Computed values

At the transition-state theory on r2SCAN+rVV10 level, the reaction Hf-O + NH3 → Hf-NH2 + H-O of one molecule with one Hf-O bond in amorphous HfO2 (at one 2.25 Å bond picked as typical, with the attacked Hf bonded to 6 O, and the leaving O to 3 Hf at angles of 106° and 140° to the bond) (remark: not checked against measurements; a learned potential made the glass; other bonds change too; may be several orders of magnitude too high; the search is unsure in glasses with a metal; the attacked bond doesn't fully break; no tunnelling or back reaction) shows a reaction rate per bond at 25 °C in equilibrium with a gas reservoir at 1 bar (log10 of the value in s⁻¹) of -36.6.